r2SCAN predicts that Ge3Si2C (space group I-4m2) (-0.5% biaxial strain in the (001) plane) has an atomic volume of 17.9 Å³ per atom.
r2SCAN gives SrCa3Ru4P4 (space group I4mm) an atomic volume of 22.1 Å³ per atom.
PBEsol predicts that Ca$_{2}$CdSbBi (space group Cmc2$_{1}$) has an atomic volume of 29.2 Å³ per atom.
PET-OMat-S (machine-learned potential) predicts that LaTi2In3 (space group P4/mmm) has an atomic volume of 23.2 Å³ per atom.
MS-B86bl gives MnSb$_{2}$ (space group I4/mcm) an atomic volume of 20.9 Å³ per atom.
PBEsol gives Rb$_{2}$RuBr$_{6}$ (space group Fm$\bar{3}$m) an atomic volume of 30.3 Å³ per atom.
rVV10 predicts that H$_{2}$BiSbS$_{4}$ (space group Cm) has an atomic volume of 23.4 Å³ per atom.
r²SCAN+SOC predicts that SrIrCuZn (space group R3m) (under uniaxial strain of -1.5% in the [1$\bar{1}$00] direction) has an atomic volume of 21.1 Å³ per atom.
r2SCAN predicts that LaScGe$_{2}$O$_{7}$ (space group C2) has an atomic volume of 13.7 Å³ per atom.
mBEEF gives PtCd5 (space group Cmmm) an atomic volume of 19.3 Å³ per atom.
vdW-DF-cx predicts that ordered Mg$_{0.5}$Cd$_{0.5}$S$_{0.5}$Se$_{0.5}$ (space group Pmm2) (pressurized to 1 GPa) has an atomic volume of 25.5 Å³ per atom.
PBEsol gives SbNO (space group P3$_{2}$) an atomic volume of 16.6 Å³ per atom.
PET-OMAD-S (machine-learned potential) gives Mg$_{4}$Se$_{3}$O (space group Pm$\bar{3}$m) an atomic volume of 17.9 Å³ per atom.
r2SCAN predicts that Mn$_{2}$OsSi (space group Pmmm) (biaxially strained by -1.2% in the (100) plane) (remark: doubtful) has an atomic volume of 12.2 Å³ per atom.
r2SCAN gives FrNa$_{3}$I$_{4}$ (space group Cmmm) an atomic volume of 41.2 Å³ per atom.
LDA predicts that AlBAs$_{2}$ (space group P$\bar{4}$m2) has an atomic volume of 17.6 Å³ per atom.